crystal; symmetry; case; theory; remark; result
β-Si3N4(0001) with 6.0 NH2 and 6.0 NH per nm²; -; band of the symmetric N-H stretch of NH2 bonded to Si (one mode per cell) at the reacting site after the step N-HfCl(NH2)2* + NH3 → N-Hf(NH2)3* + HCl (earlier: HfCl4 binds at N-H and loses Cl as HCl, then NH3 replaces the grafted group's Cl with NH2, releasing HCl (twice)), 1.5 nm² cell; rev-vdW-DF2; "such values missed their lab check in r2SCAN+rVV10; the product may have lower forms"; wave number (harmonic) 3366 cm⁻¹
reaction SiCl4* → SiCl3* + Cl* on Ru/Si-terminated CsCl-type RuSi(110) with 2.1 trimethylenemethane (tmm) per nm² preadsorbed; -; 0.97 nm² cell, tmm: trimethylenemethane; harmonic transition-state theory on optB88-vdW//rev-vdW-DF2; "the same calculation in rev-vdW-DF2 missed its lab check on clean surfaces' barriers; may be too fast, as any rise to the separated fragments isn't counted; DFT didn't follow the whole path"; "log10 of the rate constant of the forward reaction in s⁻¹ at 200 °C 4.8; log10 of the rate constant of the forward reaction in s⁻¹ at 300 °C 6.1; log10 of the rate constant of the forward reaction in s⁻¹ at 400 °C 7.1; log10 of the reactive uptake coefficient at 300 °C, excluding site blocking by the layer -4.2"
hydrogen-terminated silicon (100)-(2×1) with singly capped dimer atoms, modified by adding 1.7 × 10¹⁴ cm⁻² of HF; -; recoil ejection of H from the surface, momentum imparted along the outward normal to the topmost atom, H, held to the surface by 1 H-Si bond, 1.18 nm² surface cell at 0 K; r2SCAN+rVV10 on r2SCAN geometries; the same calculation in r2SCAN missed its lab check on differences between elements' cohesive energies; unrelaxed binding energy of H (cost of removal as a neutral atom, all atoms fixed) 3.52 eV
Zn-on-Al substitutional defect near the amorphous Al2O3/amorphous InGa3Zn2O8 heterointerface; -; within a-InGa3Zn2O8, 0.2 Å beyond interface 1, first shell of 5 O; hybrid DFT (HSE06); "one site in one model; involves a charge at which the stack's own anions bond to each other; this method missed its lab check"; "E_t − E_v (+1/-1), a-InGa3Zn2O8 1.04 eV; separation between the amorphous InGa3Zn2O8 conduction-band edge and the +1/-1 trap level, E_C − E_t 1.82 eV; E_t − E_v (+1/-1), a-Al2O3 0.78 eV; separation between the amorphous Al2O3 conduction-band edge and the +1/-1 trap level, E_C − E_t 4.66 eV"
SiClN(CH3)2* on ScSi(010) (Sc/Si termination, cell with c < a < b); -; -; rev-vdW-DF2; some starts fell apart, so it may be short-lived; Si–Cl bond distance in the adsorbate 2.25 Å
monolayer MgBr2 on monolayer ZrSe2 (parallel, AbC BcA stacking); -; stacking listed bottom to top, anions in uppercase, layers strained to a common in-plane lattice constant; DFT (LDA); not checked against measurements; "valence band edge referenced to the upper vacuum level -5.614 eV; E_CBM − E_vac (top side) -5.316 eV"
Ge dangling bond backed by Si_2Ge, with added Cl, in the interface region of SiO2 on a strain-relaxed Si0.25Ge0.75(001) substrate; -; distance from interface 1 into the Si0.25Ge0.75: 1.4 Å; hybrid DFT (HSE06); one site in one model; "M_tot (spin) for charge state 0 0.00 μB; shortest bond length of the Cl atom, to Ge, charge state 0 2.197 Å; IAO charge of the Cl atom, charge state 0 -0.29 e"
CH3O adsorbed on the (111) face of rhodium with an existing adlayer of 1.3 acac/nm²; -; 1.57 nm² cell, acac: acetylacetonate; RPBE//rev-vdW-DF2; the same calculation in rev-vdW-DF2 missed its lab check on clean surfaces; formation energy referenced to gas-phase CH4, H2O and H2 1.81 eV
SiO2/Si0.5Ge0.5(001) strained to Si; -; Si dangling bond (backed by two Si and one Ge, a model of the Pb1 centre) near the interface, 1.0 Å into the Si0.5Ge0.5 from interface 1, total charge 0, reaction: Si• + HCl → Si-Cl + H; hybrid DFT (HSE06); "one path at one site in one model; a route with other bond changes is lower; not checked against measurements"; energy of the transition state with respect to the neutral dangling bond plus free HCl 1.91 eV
wurtzite AlN; P63mc; Mg on Al's site next to Mg on Al's site, charge +1, spin 3/2, about C1 symmetry, nucleus: N with 3 Al at 1.90 to 1.94 Å and 1 Mg at 2.13 Å, 3.46 Å from the atom with the most spin; hybrid DFT (HSE06); -; p-projected spin magnetization within the atom's PAW sphere 0.432 electrons
P at the Σ13 (431)[-111] symmetric tilt grain boundary in fcc Cu; -; substituting for Cu, 1.02 solute atoms per nm²; r2SCAN + Landauer transport; "this method missed its lab check on pure metals' clean boundaries; may not be converged"; "ΔRA relative to the clean boundary 0.081 fΩ m²; resistance–area product (RA) 0.222 fΩ m²; R̄ 20.4 %; Landauer–Büttiker conductance per unit area 0.9200 ×10¹⁵ S/m²"
dizinc stannate (Zn2SnO4); P4122, #91; lanthanum on the tin site; hybrid DFT (HSE06); -; "minimum La–O interatomic distance in charge state +1 2.25 Å; lanthanum displacement from the lattice site in the +1 charge state 0.41 Å; minimum La–O interatomic distance in charge state 0 2.23 Å; lanthanum displacement from the lattice site in the 0 charge state 0.31 Å; minimum La–O interatomic distance in charge state -1 2.26 Å; lanthanum displacement from the lattice site in the -1 charge state 0.27 Å"
θ-TaN(0001) capped by a complete NH layer in place of the next N plane; -; reaction N-H* + Hf(NMe2)4 → N-Hf(NMe2)3* + HNMe2 (first ligand exchange), 0.89 nm² surface cell; r2SCAN+rVV10; its electronic state is in doubt; "zero-point energy correction to the adsorption energy before reaction 0.01 eV; zero-point energy correction to the reaction energy from the separated reactants to the separated products 0.03 eV"
Si dangling bond back-bonded to one Ge, one O and one Si near the interface of HfO2/SiO2 on Si0.5Ge0.5(001) pseudomorphically strained to Si; -; 0.4 Å into the Si0.5Ge0.5 from interface 4, the lower (001) face of Si0.5Ge0.5 against SiO2, total charge 0, reaction: Si• + H2O → Si-OH + H; r2SCAN + transition-state theory with a kT/h prefactor; "one path at one site in one model; the released atom ends up bonded, not free; more than one step, with one saddle converged; not checked against measurements"; "log10 of the forward rate constant (s⁻¹) from the ZPE-corrected barrier at 125 °C -1.8; log10 of the forward rate constant (s⁻¹) from the ZPE-corrected barrier at 400 °C 4.5; base-10 logarithm of the reverse rate constant (s⁻¹) including zero-point energy at 125 °C -6.0; base-10 logarithm of the reverse rate constant (s⁻¹) including zero-point energy at 400 °C 1.9"
amorphous-phase Al3O3N; -; reaction Al-N + NH3 → Al-NH2 + H-N of one molecule with one Al-N bond, at one 1.88 Å bond picked for a low transition state and for a low product, with the attacked Al bonded to 4 O and 1 N, and the leaving N to 4 Al at angles of 89°, 109° and 110° to the bond; r2SCAN on r2SCAN+rVV10 geometries; "barely checked against measurements; a learned potential made the glass; other bonds change too; probably about 0.2 eV too low, to judge by coupled cluster on molecules; the search is unsure in glasses with a metal; includes the molecule's move from another atom, where it may react more easily; the attacked bond doesn't fully break"; activation barrier ΔE‡ referenced to the molecule's most stable precursor state at the bond 0.86 eV
intermetallic OsAl; Pm-3m, #221; vacancy-mediated silicon diffusion, starting pair Si_Os–V_Os, lowest pair with Si at Al's site, elemental or spontaneous-vacancy rich limits, no competing compounds; PBEsol on r2SCAN geometries; "the same calculation in r2SCAN missed its lab check; an upper bound; diffusion in real samples may be far faster"; "diffusion activation energy at the equilibrium vacancy concentration under Os-rich conditions 3.05 eV; diffusion activation energy at the equilibrium vacancy concentration under Al-rich conditions 2.35 eV"
Ge4SeS3; P-1; vanadium (V, which isn't a vacancy) on Ge's site, an ordered alloy, on the 2i site with 3 S neighbours at a mean 2.44 Å; r2SCAN+rVV10 with HSE06 band edges; "less sure for a partly filled d or f shell; a charge may not be stable; this method missed its lab check"; "transition level ε(+1/0) measured from the VBM 0.06 eV; transition level ε(+1/0) measured down from the CBM 1.56 eV"
a single Sb adatom on Pd(100); -; -; RPBE; "not checked against measurements; the slab's magnetism may be an artefact"; atomic adsorption energy with respect to the isolated atom (negative means binding) -4.488 eV
alpha-quartz germanium(IV) oxide; P3121, #152; complex formed by interstitial hydrogen and a vacancy on the germanium sublattice, charge -3, C1 symmetry, local vibrational mode: the 2nd highest of 3, a bend or wag of H across its bond to O; PBEsol at r2SCAN's lattice; -; harmonic frequency calculated in the 72-atom host supercell with one k-point 1279 cm⁻¹
gas-phase oxidative addition of CH4 to the iridium complex Ir(hfac)(CO)2, yielding IrH(hfac)(CH3)(CO)2; -; hfac: hexafluoroacetylacetonate; transition-state theory with Eckart tunneling on ωB97M-V//ωB97X-D3(BJ); "this method missed its lab check on rates; may be far slower at low pressure"; "log₁₀ of the rate coefficient in cm³ molecule⁻¹ s⁻¹ at 100 °C in the high-pressure limit -32.7; log₁₀ of the rate coefficient in cm³ molecule⁻¹ s⁻¹ at 200 °C in the high-pressure limit -28.4; log₁₀ of the rate coefficient in cm³ molecule⁻¹ s⁻¹ at 300 °C in the high-pressure limit -25.5; log₁₀ of the rate coefficient in cm³ molecule⁻¹ s⁻¹ at 400 °C in the high-pressure limit -23.5"
zinc-blende SiGe; F-43m; Cu on Si's site, an ordered alloy, net spin 1 μB at charge -2 and 0 μB at charge -3; HISS; this method missed its lab check; "transition level ε(-2/-3) measured from the VBM 1.22 eV; transition level ε(-2/-3) measured down from the CBM 0.13 eV"
a-InGaZnO4 obtained at a quenching rate of 3 K ps⁻¹; -; "O atom (bonded to 1 In and 2 Ga; 2.95 Å from the defect) at an O vacancy (charge +2; the missing O was bonded to 2 In and 1 Ga; nearest metals Ga at 2.3 Å, In at 2.5 Å, Zn at 2.6 Å, In at 2.9 Å and Zn at 3.2 Å)"; HSE06 on r2SCAN geometries; "such values missed their lab check; a learned potential made the glass; includes a lasting rearrangement of the glass"; nuclear quadrupole coupling constant C_Q of ¹⁷O 5.30 MHz
monoclinic HfO2; P21/c; Hg on Hf's site, charge -1, spin 1/2, about C1 symmetry, nucleus: O with 3 Hf at 2.14 to 2.21 Å and 1 Hg at 2.21 Å, 4.36 Å from the atom with the most spin; hybrid DFT (HSE06); -; p-projected spin magnetization within the atom's PAW sphere 0.079 electrons
*CH3OH → *CH3O + *H on Mo(110) predosed with chlorine to 5.3 atoms nm⁻²; -; surface cell area 1.12 nm²; rev-vdW-DF2; the layer rearranges into a higher form than its reference, and a lower one may exist; "d(O–H) at the transition state for the bond being cleaved 1.20 Å; absolute value of the transition-state imaginary frequency, frozen slab 1089 cm⁻¹; net Bader charge of the adsorbate at the transition state -0.35 e; ΔZPE‡ (forward) -0.19 eV"
aqueous [Ti(SO4)(H2O)5]⁺; -; "octahedral, doublet, ligand bound by 1 sulfuryl O; ligand, in any protonation state: sulfate"; B3LYP-D4/C-PCM with 12 explicit outer waters; -; "mean d(Ti–Osulfuryl) 1.962 Å; mean Ti–O(H2O) bond length 2.090 Å; total number of HBs donated to the outer solvating waters 8; total number of HBs accepted from the outer solvating waters 4"
aluminum monophosphide (AlP); F-43m, #216; tensile axis ∥ [100], all other σ_ij = 0; DFT (r2SCAN); -; "strain energy at 1% tensile strain 0.6 meV per atom; strain energy at 2.5% tensile strain 3.9 meV per atom; strain energy at 5% tensile strain 15.9 meV per atom; strain energy at 7.5% tensile strain 36.3 meV per atom; strain energy at 10% tensile strain 65.5 meV per atom; strain energy at 12.5% tensile strain 103.7 meV per atom"
amorphous Ga2O3; -; "Ga atom (bonded to 6 O; 3.05 Å from the defect) at an O vacancy holding one H (charge +1; as H on metal; the missing O was bonded to 3 Ga; nearest metals Ga at 1.9 Å, Ga at 2.1 Å, Ga at 2.1 Å, Ga at 3.0 Å and Ga at 3.2 Å)"; DFT (r2SCAN); "such values missed their lab check; a learned potential made the glass"; "gallium-71 quadrupolar coupling C_Q 13.4 MHz; quadrupolar asymmetry parameter η_Q 0.27"
amorphous InZnO_x (In/Zn = 5/1); -; In atom (bonded to 6 O at 2.05 to 2.39 Å), non-defective cell, melt-quench realization 6; HSE06 on r2SCAN geometries; "such values missed their lab check, which had only other elements; a learned potential made the glass"; ¹¹⁵In NQCC (C_Q) -162 MHz
adsorbed Ti(CH2) on Si/Ti-terminated Ti5Si3(0001); -; -; rev-vdW-DF2; the program warned about an electronic state; "work function change upon adsorption at one adsorbate per 1.44 nm² -0.46 eV; highest harmonic vibrational frequency of the adsorbate 2972 cm⁻¹"
platinum (Pt); Fm-3m, #225; P_Pt at the unstable stacking fault along the 1/6[11-2] slip path on (111); RPBE on r2SCAN geometries; "not checked against measurements; a lower structure may be missing"; segregation energy at the site closest to the fault plane (negative = bound) -0.284 eV
CH3CH2CH3 adsorbed on Al/Cu-terminated θ-CuAl2(101); -; -; optB88-vdW//rev-vdW-DF2; the same calculation in rev-vdW-DF2 missed its lab check; "energy of adsorption (negative = exothermic) -0.34 eV; formation energy ΔE_f with respect to gaseous CH4 and H2 0.99 eV"
densified amorphous SiO2; -; reaction Si-O + NH3 → Si-NH2 + H-O of one molecule with one Si-O bond, at one 1.65 Å bond picked for a low transition state, with the attacked Si bonded to 4 O, and the leaving O to 2 Si at an angle of 123° to the bond; r2SCAN on r2SCAN+rVV10 geometries; "not checked against measurements; the glass is a bond-switching model"; reactant complex energy with respect to the isolated molecule and the empty glass -0.36 eV